Calculated properties

Calculations on MnTiV4O14 (P-1) with r2SCAN+U (remark: the magnetic order is undecided) yield a largest atomic moment of 2.54 μB, a magnetisation of 0.11 T and a lead of parallel spins over the best other order of 0.0 meV per magnetic atom.

Calculations on VCoCa6N6 (R3, no. 146) with DFT-r2SCAN (remark: the magnetic order is undecided) yield a largest atomic moment of 1.65 μB, a magnetisation of 0.11 T and a lead of parallel spins over the best other order of 1 meV per magnetic atom.

Calculations on VBaO3 (P4/mbm, no. 127) with DFT-HSE06 yield a largest atomic moment of 0.77 μB, a magnetisation of 0.00 T and a lead of parallel spins over the best other order of -37 meV per magnetic atom.

With r2SCANh, we obtain for Sn16Zn15PdAs8P24 (P1, no. 1) (remark: the magnetic order is undecided) a largest atomic moment of 0.52 μB and a magnetisation of 0.02 T.

Calculations on ZnCo2Ta (Fm-3m, no. 225) with DFT-r2SCAN yield a largest atomic moment of 1.27 μB, a magnetisation of 0.00 T, a size of the spin polarisation at Fermi level of 0.00 % and a lead of parallel spins over the best other order of -72 meV per magnetic atom.

Calculations on ZnFe4C2 (Pnma, no. 62) with DFT-r2SCAN (remark: the magnetic order is undecided) yield a largest atomic moment of 2.23 μB, a magnetisation of 0.00 T, a size of the spin polarisation at Fermi level of 0.00 % and a lead of parallel spins over the best other order of -19 meV per magnetic atom.

Calculations on Al23GdSi6O48 (Pm, no. 6) with DFT-r2SCAN (remark: the magnetic order is undecided) yield a largest atomic moment of 6.75 μB, a magnetisation of 0.11 T and a lead of parallel spins over the best other order of 0.0 meV per magnetic atom.

Calculations on BiSr4O7 (P21, no. 4) with r2SCAN+rVV10 (remark: the magnetic order is undecided) yield a largest atomic moment of 0.79 μB, a magnetisation of 0.06 T and a lead of parallel spins over the best other order of 0.0 meV per magnetic atom.

With DFT-r2SCAN, we obtain for Fe2Mn6V7 (P2/m, no. 10) (remark: the magnetic order is undecided) a largest atomic moment of 3.26 μB, a magnetisation of 0.51 T and a size of the spin polarisation at Fermi level of 3 %.

With r2SCAN+U, we obtain for AlMn2CuO6 (C2/c, no. 15) a largest atomic moment of 3.28 μB, a magnetisation of 0.00 T and a lead of parallel spins over the best other order of -1 meV per magnetic atom.

With DFT-r2SCAN, we obtain for CoMnC (P21/c, no. 14) a largest atomic moment of 2.71 μB, a magnetisation of 1.45 T, a size of the spin polarisation at Fermi level of 52 % and a lead of parallel spins over the best other order of 14 meV per magnetic atom.

Calculations on LiMn2(PO4)2·2H2O (P1, no. 1) with r2SCAN+U yield a largest atomic moment of 4.24 μB, a magnetisation of 0.00 T and a lead of parallel spins over the best other order of -7 meV per magnetic atom.

With DFT-r2SCAN, we obtain for MnSi62S (R3m, no. 160) a largest atomic moment of 3.80 μB, a magnetisation of 0.00 T and a lead of parallel spins over the best other order of -5 meV per magnetic atom.

Calculations on Pd16Ta5Ti7 (P4/mmm, no. 123) with DFT-r2SCAN yield a largest atomic moment of 0.55 μB, a magnetisation of 0.00 T, a size of the spin polarisation at Fermi level of 0.00 % and a lead of parallel spins over the best other order of -11 meV per magnetic atom.

With DFT-r2SCAN, we obtain for GdH9C6O9 (P21, no. 4) (remark: the magnetic order is undecided) a largest atomic moment of 6.90 μB, a magnetisation of 0.33 T and a lead of parallel spins over the best other order of 0.0 meV per magnetic atom.

With r2SCAN+rVV10, we obtain for BePdNi (P4/nmm, no. 129) (remark: the magnetic order is undecided) a largest atomic moment of 0.22 μB, a magnetisation of 0.06 T, a size of the spin polarisation at Fermi level of 22 % and a lead of parallel spins over the best other order of 3 meV per magnetic atom.